Simulation summary

Calculations on a substitutional Sc impurity at the Hf site (Sc(Hf)) in tetragonal HfSiO₄ (I4₁/amd) (charge +1, spin 1, about C1 symmetry, nucleus: Sc with 8 O at 2.05 to 2.77 Å, part of the defect, 2.29 Å from the atom with the most spin) with DD-PBE0 on HSE06 geometries (remark: not checked against measurements; a lower, rearranged state exists) yield a ⁴⁵Sc quadrupolar coupling constant CQ of -17.6 MHz.